Simulation summary

Calculations on MoO2F2* → MoO2F* + F* on Mo(110) already carrying 23.2 × 10¹⁴ B adatoms/cm² (1.12 nm² cell) with harmonic transition-state theory on optB88-vdW//rev-vdW-DF2 (remark: the same calculation in rev-vdW-DF2 missed its lab check on clean surfaces' barriers; may be too fast, as any rise to the separated fragments isn't counted) yield a log10 of the forward rate constant in s⁻¹ at 200 °C of 9.1, a log10 of the forward rate constant in s⁻¹ at 300 °C of 9.6, a log10 of the forward rate constant in s⁻¹ at 400 °C of 10.0 and a log10 of the reaction probability per gas-surface collision at 300 °C of -2.5. Calculations on scission of surface-bound Ti(CH3)(NH)Cl3 into surface-bound Ti(CH3)Cl3 and NH on the N/Ti termination of TiN(100) with rev-vdW-DF2 (remark: this method missed its lab check; the barrier may be too low, as DFT didn't follow the whole path) yield a forward barrier Ea,fwd, referenced to the adsorbed reactant of 1.95 eV. Calculations on Al(C2H5)3 adsorbed on Al-terminated θ-CuAl2(001) precovered with 1.1 dmap per nm² (1.83 nm² cell, dmap: 1-dimethylamino-2-propoxide) with optB88-vdW//rev-vdW-DF2 (remark: the same calculation in rev-vdW-DF2 missed its lab check on clean surfaces; it may split as it lands; the clean surface's cell may differ in width) yield a coverage-induced change in adsorption energy from the clean surface (positive if weaker) of -0.22 eV. Calculations on the gas-phase ion-pair formation e⁻ + CClI3 → CClI2⁺ + I⁻ + e⁻ with B2GP-PLYP-D3(BJ)//ωB97X-D3(BJ) (remark: not checked against measurements) yield a reaction threshold energy from thermochemistry at 0 K of 6.26 eV.